| Compound | System | Method | Remark | Stable charge with the Fermi level at the VBM of GaN [e] | Stable charge with the Fermi level at the CBM of GaN [e] |
|---|---|---|---|---|---|
| interfacial N dangling bond backed by three Ga, with F added, in SiO2 on the polar faces of GaN | 1.1 Å deep in GaN, interface 2, N-face (000-1) GaN/SiO2 | TASK | one site in one model; shallow levels aren't counted; a lower structure may be missing; the passivant doesn't stay bonded at the defect; the defect moves or rebonds away from this site | 0.00 | -2 |
| near-interface Si dangling bond (N3 backbonds) + NH2, Si3N4 on polar GaN | 1.0 Å from the N-face GaN (000-1) interface (interface 2) into the amorphous Si3N4 | HISS | one site in one model; shallow levels aren't counted; a lower structure may be missing; the carrier is trapped on other atoms nearby | 1 | 0.00 |
| near-interfacial oxygen vacancy in the Al2SiO5/GaN(0001) system | amorphous Al2SiO5 on GaN(0001) (Ga face), interface no. 1, 2.6 Å from the interface into the Al2SiO5, site with 2 Si nearest neighbours | HISS | one site in one model; shallow levels aren't counted; a nearby site is lower; a lower state of another sort isn't counted; includes a wider rearrangement of the stack; a lower structure may be missing | 2 | 0.00 |
| V_O + H near the Al2O3/GaN(0001) interface | 2.7 Å from the Ga-face GaN (0001) interface (interface 1) into the amorphous Al2O3 | HISS | one site in one model; shallow levels aren't counted; the passivant doesn't stay bonded at the defect; includes a wider rearrangement of the stack; its depth differs with its charge | 3 | -1 |
| interstitial H near the interface of HfO2 on GaN(0001) | 1.0 Å into the amorphous HfO2 from interface 1, the Ga face, (0001), of GaN against HfO2, bonded to 1 O at charge +1, bonded to 2 Hf at charge -1 | HISS | one site in one model; shallow levels aren't counted | 1 | -1 |